Q: What does r2SCAN+rVV10 give for AsCdInS (R3m) (at 600 K)?
A: The 50% quantile of the κ_L-weighted phonon frequency distribution is 35 cm^-1 and the 90% quantile of the κ_L-weighted phonon frequency distribution is 77 cm^-1.

Task: estimate the r2SCAN result for L12 AgCu3 (Pm-3m) (at 600 K).
Answer: 50% quantile of the κ_L-weighted phonon frequency distribution 74 cm^-1 and 90% quantile of the κ_L-weighted phonon frequency distribution 154 cm^-1

Q: What does r2SCAN give for F6GePd (P-31c) (at 300 K)?
A: The 50% quantile of the κ_L-weighted phonon frequency distribution is 46 cm^-1 and the 90% quantile of the κ_L-weighted phonon frequency distribution is 110 cm^-1.

Task: estimate the r2SCAN result for the actinium bismuth iridium oxide Ac2BiIrO8 (P-1) (at 600 K).
Answer: 50% quantile of the κ_L-weighted phonon frequency distribution 45 cm^-1 and 90% quantile of the κ_L-weighted phonon frequency distribution 177 cm^-1

Task: estimate the r2SCAN result for F6OSr4 (P4_2/nmc) (at 300 K).
Answer: 50% quantile of the κ_L-weighted phonon frequency distribution 53 cm^-1 and 90% quantile of the κ_L-weighted phonon frequency distribution 129 cm^-1

Q: What does r2SCAN give for the niobium oxide NbO2 (P-1) (at 300 K)?
A: The 50% quantile of the κ_L-weighted phonon frequency distribution is 76 cm^-1 and the 90% quantile of the κ_L-weighted phonon frequency distribution is 194 cm^-1.

Task: estimate the r2SCAN result for the calcium magnesium fluoride Ca2MgF6 (P4_2/mnm) (at 600 K).
Answer: 50% quantile of the κ_L-weighted phonon frequency distribution 81 cm^-1 and 90% quantile of the κ_L-weighted phonon frequency distribution 265 cm^-1

Q: What does r2SCAN give for the gallium aluminum phosphide Ga3AlP4 (P-43m) (at 300 K)?
A: The 50% quantile of the κ_L-weighted phonon frequency distribution is 62 cm^-1 and the 90% quantile of the κ_L-weighted phonon frequency distribution is 116 cm^-1.

Task: estimate the r2SCAN+U result for CoO7Si2Sr2 (P-42_1m) (at 600 K).
Answer: 50% quantile of the κ_L-weighted phonon frequency distribution 49 cm^-1 and 90% quantile of the κ_L-weighted phonon frequency distribution 225 cm^-1

Q: What does r2SCAN give for the barium bismuth oxide BaBi2O6 (P-31m) (at 300 K)?
A: The 50% quantile of the κ_L-weighted phonon frequency distribution is 49 cm^-1 and the 90% quantile of the κ_L-weighted phonon frequency distribution is 196 cm^-1.

Task: estimate the r2SCAN result for GaGeHSr (P3m1) (at 600 K).
Answer: 50% quantile of the κ_L-weighted phonon frequency distribution 73 cm^-1 and 90% quantile of the κ_L-weighted phonon frequency distribution 132 cm^-1

Q: What does r2SCAN give for ζ-Mn2N (at 300 K) (remark: These force constants put the top of the spectrum at 523 cm⁻¹, where frozen waves give 577, so the fit is doubtful)?
A: The 50% quantile of the κ_L-weighted phonon frequency distribution is 102 cm^-1 and the 90% quantile of the κ_L-weighted phonon frequency distribution is 178 cm^-1.

Q: What does r2SCAN+U give for KV(SO4)2 (R-3) (at 300 K)?
A: The 50% quantile of the κ_L-weighted phonon frequency distribution is 73 cm^-1 and the 90% quantile of the κ_L-weighted phonon frequency distribution is 332 cm^-1.

Task: estimate the r2SCAN+U result for the lithium manganese oxide Li3MnO4 (Pmn2_1) (at 300 K).
Answer: 50% quantile of the κ_L-weighted phonon frequency distribution 88 cm^-1 and 90% quantile of the κ_L-weighted phonon frequency distribution 228 cm^-1

Q: What does r2SCAN give for triclinic O3W (P-1) (at 600 K)?
A: The 50% quantile of the κ_L-weighted phonon frequency distribution is 85 cm^-1 and the 90% quantile of the κ_L-weighted phonon frequency distribution is 370 cm^-1.

Task: estimate the r2SCAN result for the magnesium mercury sulfide MgHgS2 (I-42d) (at 300 K).
Answer: 50% quantile of the κ_L-weighted phonon frequency distribution 28 cm^-1 and 90% quantile of the κ_L-weighted phonon frequency distribution 174 cm^-1

Q: What does r2SCAN give for the magnesium scandium chromium sulfide Mg2Sc3CrS8 (R-3m) (at 600 K)?
A: The 50% quantile of the κ_L-weighted phonon frequency distribution is 54 cm^-1 and the 90% quantile of the κ_L-weighted phonon frequency distribution is 146 cm^-1.

Q: What does r2SCAN give for the erbium sulfide Er2S3 (Pnma) (at 300 K)?
A: The 50% quantile of the κ_L-weighted phonon frequency distribution is 50 cm^-1 and the 90% quantile of the κ_L-weighted phonon frequency distribution is 115 cm^-1.

Q: What does r2SCAN+rVV10 give for CdInPS (R3m) (at 300 K)?
A: The 50% quantile of the κ_L-weighted phonon frequency distribution is 42 cm^-1 and the 90% quantile of the κ_L-weighted phonon frequency distribution is 87 cm^-1.

Q: What does r2SCAN+rVV10 give for the barium gadolinium copper telluride BaGdCuTe3 (Cmcm) (at 300 K)?
A: The 50% quantile of the κ_L-weighted phonon frequency distribution is 35 cm^-1 and the 90% quantile of the κ_L-weighted phonon frequency distribution is 92 cm^-1.

Q: What does r2SCAN+U give for the magnesium aluminum vanadium oxide MgAl2VO6 (P1) (at 300 K)?
A: The 50% quantile of the κ_L-weighted phonon frequency distribution is 115 cm^-1 and the 90% quantile of the κ_L-weighted phonon frequency distribution is 255 cm^-1.

Q: What does r2SCAN give for Gd2Pd2O5 (P42/m) (at 600 K)?
A: The 50% quantile of the κ_L-weighted phonon frequency distribution is 51 cm^-1 and the 90% quantile of the κ_L-weighted phonon frequency distribution is 191 cm^-1.

Task: estimate the r2SCAN result for ClH2O6RbSe2Zn (P2/c) (at 300 K).
Answer: 50% quantile of the κ_L-weighted phonon frequency distribution 37 cm^-1 and 90% quantile of the κ_L-weighted phonon frequency distribution 147 cm^-1

Q: What does r2SCAN+rVV10 give for cristobalite-like GeSe2 (I-42d) (at 300 K)?
A: The 50% quantile of the κ_L-weighted phonon frequency distribution is 40 cm^-1 and the 90% quantile of the κ_L-weighted phonon frequency distribution is 99 cm^-1.